## 3C-silicon carbide (F-43m, #216), La_C defect
r2SCAN meta-GGA results
Bader charge on La for defect charge state q = +5: 1.78 e
Bader charge on La for defect charge state q = +4: 1.57 e
Bader charge on La for defect charge state q = +3: 1.34 e
Bader charge on La for defect charge state q = +2: 1.21 e
Bader charge on La for defect charge state q = +1: 1.07 e
Bader charge on La for defect charge state q = 0: 1.03 e

## La on Ru's site in a stack of amorphous HfO2 between Ru(0001) electrodes, site coordinated to 1 Hf and 9 Ru, 1.0 Å from the electrode's surface plane at interface 1, 10.5×10¹³ cm⁻²
LAK results
remark: one site in one model; the defect moves or rebonds away from this site
Bader charge of the La atom: 1.49 e

## t-zirconia, La_Zr defect
r2SCAN meta-GGA results
remark: this charge state isn't settled
Bader charge on La for defect charge state q = +1: 2.16 e
Bader charge on La for defect charge state q = -1: 2.13 e

## LaCl3(10-10), top La atom (originally bonded to 8 Cl) carrying 3 CH3 (the surface has 3 Cl fewer), 1.96 nm² cell
r2SCAN+rVV10 results
Bader charge of the La atom: 2.05 e
summed ligand Bader charge: -1.90 e
outward displacement Δz of the lanthanum atom: 0.03 Å
shortest La–surface bond length: 2.93 Å
CN of La to the surface (remaining bonds, excluding ligands): 5

## LaF3(0001) surface, top La atom (originally bonded to 9 F) carrying 2 H (the surface has 2 F fewer), A = 1.33 nm² per surface cell
r2SCAN+rVV10 results
Bader charge of the La atom: 2.27 e
summed ligand Bader charge: -1.22 e
outward displacement Δz of the lanthanum atom: -0.02 Å
shortest La–surface bond length: 2.39 Å
CN of La to the surface (remaining bonds, excluding ligands): 7

## unfunctionalized hexagonal La2O3(0001), top La atom (originally bonded to 6 O) carrying 3 acac (the surface has 3 H on its O atoms), A = 1.20 nm² per surface cell
r2SCAN+rVV10 results
remark: a state may be metastable; crowded by its periodic images
Bader charge of the La atom: 2.14 e
summed ligand Bader charge: -2.57 e
outward displacement Δz of the lanthanum atom: 0.27 Å
shortest La–surface bond length: 2.28 Å
CN of La to the surface (remaining bonds, excluding ligands): 4

## 1T-hafnium disulfide (P-3m1, #164), La_Hf defect
r2SCAN+rVV10 results
Bader charge on La for defect charge state q = +3: 1.95 e
Bader charge on La for defect charge state q = -1: 1.82 e

## cristobalite-like GeSe2 (I-42d), La on Ge's site
r2SCAN+rVV10 results
Bader charge on La for defect charge state q = +1: 1.82 e
Bader charge on La for defect charge state q = -1: 1.78 e

## β-silicon nitride, La_Si defect
r2SCAN meta-GGA results
remark: this charge state isn't settled
Bader charge on La for defect charge state q = +2: 1.98 e
Bader charge on La for defect charge state q = +1: 1.96 e
Bader charge on La for defect charge state q = -2: 1.57 e

## La substituting for Mo in an amorphous SiO2 capacitor with Mo(110) electrodes and 1.8 additional O atoms per nm², site coordinated to 6 Mo and 2 O, 1.6 Å from the electrode's surface plane at interface 1, 8.9×10¹³ cm⁻²
LAK results
remark: one site in one model; the defect moves or rebonds away from this site
Bader charge of the La atom: 1.79 e

## beta-gallium oxide, La_Ga defect, 4i site, CN = 6 (O), mean d = 2.00 Å
r2SCAN meta-GGA results
Bader charge on La for defect charge state q = 0: 2.13 e

## 2H-WSe2 (P63/mmc), La on W's site
r2SCAN+rVV10 results
Bader charge on La for defect charge state q = 0: 1.50 e
Bader charge on La for defect charge state q = -1: 1.48 e
Bader charge on La for defect charge state q = -2: 1.44 e
Bader charge on La for defect charge state q = -3: 1.41 e

## rhombohedral aluminum fluoride, La_Al defect
r2SCAN meta-GGA results
Bader charge on La for defect charge state q = 0: 2.39 e

## zircon (ZrSiO4), La_Si defect
r2SCAN meta-GGA results
Bader charge on La for defect charge state q = +3: 2.09 e
Bader charge on La for defect charge state q = +1: 2.09 e
Bader charge on La for defect charge state q = -1: 2.06 e

## dysprosium oxide (Ia-3, #206), La_Dy defect, Wyckoff 8a site, 6-fold coordinated by O, mean neighbour distance 2.28 Å
r2SCAN meta-GGA results
Bader charge on La for defect charge state q = 0: 2.10 e
Bader charge on La for defect charge state q = -1: 1.74 e